Computed values

We ran HSE06 on VTi2Si2C5 (P3m1) ((11-20) in-plane biaxial strain of -1.5%) and found that its net moment is 0.1 μB per atom.
We ran LDA on W5Co (Cmmm) and found that its net moment is 0.2 μB per atom.